Calculated properties

r²SCAN gives P_i in WC (P-6m2) (P on the C site with the host atom pushed off it, p(PH3) = p(H2) = 1 bar, assuming no compound formation) (remark: not checked against measurements; the small cell strains the interstitial, raising its energy) a log10 of the equilibrium concentration of dissolved P in atoms per host atom at 100 °C of -79.9, a log10 of the equilibrium concentration of dissolved P in atoms per host atom at 400 °C of -44.0 and a log10 of the equilibrium concentration of dissolved P in atoms per host atom at 800 °C of -27.2.
DD-PBE0 on r²SCAN geometries gives an extra Zn atom in amorphous Zn2SiO4 (charge +2, Fermi level at mid-gap, mean over cells' lowest sites) (remark: not checked against measurements; a learned potential made the glass) a solution energy relative to a free Zn atom of -3.09 eV.
harmonic transition-state theory on rev-vdW-DF2 predicts that the elementary step CoH(PF3)4* → Co(PF3)4* + H* on CoSi(100) (Co/Si termination, CH3 precoverage 5.1 nm⁻²) (cell cross-section 1.56 nm^2) (remark: this method missed its lab check on clean surfaces' barriers; the barrier may be too high, as the path starts above the reactants' lowest state; may be too fast, as any rise to the separated fragments isn't counted) has a log10 of the reactive sticking probability at 300 °C, assuming no blocking by the layer of -7.0.
LAK on r²SCAN geometries gives S-doped GaSb (F-43m, 5.5×10²⁰ cm⁻³, 3.12% of Sb sites substituted) (non-SOC calculation, ordered array of charge-neutral dopants, undoped r2SCAN+rVV10 cell parameters) (remark: the same calculation in HSE06 missed its lab check) a calculated bandgap shift of the undoped host with the same number of added electrons and a uniform compensating background of -0.005 eV.
binary-encounter-Bethe (BEB) theory on G0W0 levels//ωB97X-D3(BJ) predicts that gaseous YH2(OH) (name: dihydrido(hydroxo)yttrium) (remark: not checked against measurements) has a peak electron-impact total ionization cross section (TICS) of 8.24 Å² and an electron energy at the ionization cross section maximum of 66 eV.
r²SCAN ΔSCF on r²SCAN+rVV10 geometries gives a C atom (bonded to H and 2 C; one of 4 alike) of intact adsorbed benzotriazole on bare NiAl(110) (coverage 1.08 per nm²) (remark: not checked against measurements) a core-level C 1s binding-energy shift (relative to C bonded to H and 2 C in gaseous benzotriazole, a mean over 4 such atoms, after adding the adsorbate-free surface's work function) of -1.26 eV, an initial-state part of the C 1s shift (relative to C bonded to H and 2 C in gaseous benzotriazole, a mean over 4 such atoms, after adding the adsorbate-free surface's work function) of 1.45 eV and a final-state (screening) part of the C 1s shift (relative to C bonded to H and 2 C in gaseous benzotriazole, a mean over 4 such atoms, after adding the adsorbate-free surface's work function) of -2.71 eV.
r²SCAN+rVV10 with HSE06 band edges gives Mg_i in Bi3SbTe6 (R-3m) (alloy with an ordered atomic arrangement) (remark: a further charge may be stable; a lower state may be missing; this method missed its lab check) an upper limit of the stable charge-state range of 2 e and a minimum stable charge state of 0.00 e.
LAK on r²SCAN geometries gives an O atom (bonded to 1 In, 1 Ga and 1 Zn; 2.89 Å from the defect) at an O vacancy holding one H (charge +1; as H on metal; the missing O was bonded to 3 In and 1 Ga; nearest metals Ga at 1.9 Å, In at 2.2 Å, In at 2.3 Å, In at 2.7 Å and Zn at 3.0 Å) in a-In–Ga–Zn–O with cation ratio In:Ga:Zn = 3:1:2 (remark: such values missed their lab check; a learned potential made the glass) an oxygen-17 quadrupolar coupling C_Q of 5.53 MHz.